DFT results

amorphous Ru80P20 with one Ru atom replaced by Sn, site-averaged | DFT-r2SCAN (remark: not checked against measurements; a learned potential made the glass; sites were chosen for an easy hop of the host's atom) | binding energy with an adjacent ruthenium vacancy, positive when binding is favorable: 0.54 eV
amorphous Ru50Ta50 with one Ru atom replaced by P, site-averaged | DFT-r2SCAN (remark: not checked against measurements; a learned potential made the glass; only 2 sites gave a value; sites were chosen for an easy hop of the host's atom) | binding energy with an adjacent ruthenium vacancy, positive when binding is favorable: 0.09 eV | vacancy-mediated migration barrier into an adjacent Ru vacancy: 0.65 eV